HSE12 gives ZnBr3 (C2) a bulk modulus of 4 GPa.
DFT-PBEsol predicts that RbNa2YCl6 (R3) has an enthalpy of formation of -2.10 eV atom⁻¹.
DFT (LDA) gives Mo2Pb3Sb (Fmm2) a lowest zone-center optical phonon frequency (negative if imaginary) of 12.34 cm-1.
PET-OMat-S (machine-learned potential) gives ZrRuAu2 (P4/mmm) a second-order elastic constant C44 of 97.78 GPa, a Hill-averaged Poisson ratio of 0.323, a longitudinal sound velocity v_l (polycrystalline) of 4.382 km/s, a S-wave velocity of the polycrystalline material of 2.241 km/s and a Debye temperature from elastic wave velocities of 289.8 K.
MACE-MPA-0 (machine-learned potential) predicts that HfCu4Al (F-43m) has an arithmetic mean of the Voigt and Reuss shear moduli of 46.29 GPa, an aggregate Young's modulus Y (VRH) of 125.0 GPa, a second-order elastic constant C11 of 178.8 GPa, a second-order elastic constant C12 of 119.4 GPa, a second-order elastic constant C44 of 62.29 GPa and a Hill-averaged Poisson ratio of 0.350.
rigid-ion Morse (force field) gives ordered Mg2Sn0.5Si0.5O4 (F-43m) a volume of 10.8 Å3/atom.
DFT-HSE06 predicts that zinc-blende aluminum arsenide ((001) biaxial strain, ε_∥ = +1.5%, ε_⊥ = 0) has a theoretical VBM–CBM gap of 2.07 eV. When unstrained AlAs (F-43m) is measured, the band gap is 2.17 eV (indirect, approximate).
PET-OMAD-S (machine-learned potential) gives WMo2Ru5 (Fmm2) an enthalpy of formation of -0.04 eV atom⁻¹.